[PBE] LaAlS3 (space group Pnma): formation energy = -1.63 eV/atom
[r²SCAN] V2O2N (space group C2/c): formation energy = -2.07 eV/atom
[PBE] Li15Al2Si3 (space group R3m): formation energy = -0.21 eV/atom
[r²SCAN+rVV10] Na2MnN2 (space group P-3m1): formation energy = -0.23 eV/atom
[PBE] Rh2Te (space group Cmcm): formation energy = -0.19 eV/atom
[HSEsol] Ag2PdBr6 (space group R-3): formation energy = -0.39 eV/atom
[r²SCAN+rVV10] CsIF (space group R-3m): formation energy = -1.93 eV/atom
[r²SCAN] GdAl3Ge (space group P3m1): formation energy = -0.28 eV/atom
[HSE06+D3] BeIF (space group C2221): formation energy = -1.94 eV/atom
[r²SCAN] W2Mn3B5 (space group Amm2): formation energy = -0.43 eV/atom
[PBE] OsSeS (space group P213): formation energy = -0.25 eV/atom
[r²SCAN+rVV10] NaSmB4O8 (space group P21212): formation energy = -2.83 eV/atom
[PBE] NaLi(BF4)2 (space group P-3m1): formation energy = -2.94 eV/atom
[PBEsol] Zr3AlO (space group Pm-3m): formation energy = -1.26 eV/atom
[r²SCAN+U+rVV10] K3Mo2Cl12 (space group P2): formation energy = -1.47 eV/atom
[r²SCAN+rVV10] KVO2(OH) (space group Pm): formation energy = -2.04 eV/atom